Simulation summary

crystal & symmetry & method & bulk modulus K [GPa] \\
\hline
hexagonal Cu7As & P-6m2 & r²SCAN+rVV10 & 153 \\